compound, space group, system, theory, result
tetragonal Co₃Fe₁₃, "P4/mmm, #123", under biaxial strain of +1.5% in the (001) plane, PBE, strain along the (001) plane normal -1.551 %
La2Ni2Ga3Al, Amm2, +1.5% biaxial strain in the (010) plane, PBEsol, V/N 19.8 Å3/atom